Calculated properties

RPBE on r2SCAN geometries gives vacancy-mediated Pd diffusion in MoP (space group P-6m2) (on Mo's site, paired with a vacancy of Mo) (remark: not checked against measurements; a structure wasn't relaxed in its final electronic state; an upper bound; activation energies built on it missed their lab check) a migration barrier within the (001) plane of 3.74 eV, an upper bound on the migration barrier for three-dimensional diffusion of 5.02 eV and a highest transition-state energy among the impurity hops, referenced to the ground-state impurity–vacancy complex of 0.81 eV.